DFT results

ordered Ti3Te0.5S0.5 [Pm, no. 6] was studied in MS1 (remark: doubtful: it includes the strain energy of another functional's geometry), where its energy relative to the Amm2 ordering with 0% unlike pairs equals 2.642 meV per atom.